According to DFT (r2SCAN), an In atom (neighbours O at 2.05, 2.12, 2.14 and 2.26 Å; H at 1.85 Å; nearest metal Zn at 3.09 Å; 1.85 Å from the defect) at an O vacancy holding one H (charge -1; as H on metal; the missing O was bonded to 2 In and 1 Ga; nearest metals Ga at 1.9 Å, In at 2.0 Å, In at 2.2 Å, Zn at 3.3 Å and Zn at 3.4 Å) in low-density amorphous structure of InGaZnO4 at 4.75 grams per cubic centimetre (remark: such values missed their lab check, which had only other elements; a learned potential made the glass; the structure isn't a minimum in HSE06; metals trap two of the electrons, and in HSE06 such forms are almost never as stable as charge +1) has a ¹¹⁵In quadrupolar coupling constant C_Q of 136 MHz and an electric-field-gradient (EFG) asymmetry η of 0.41.